First-principles data

At the r2SCAN+D3(BJ) level, orthorhombic LaSeCl (space group Pmmn) shows a formation energy of -2.51 eV/atom.

At the r2SCAN level, tetragonal FeCu₁₂In₃ intermetallic (space group P4/mmm) shows a density of 9.058 g/cm³, a mean distance to the nearest neighbour of 2.614 Å, a lattice constant a of 3.813 Å, a lattice constant c of 14.66 Å and a mean distance from the Cu site to its 12 nearest neighbours of 2.663 Å.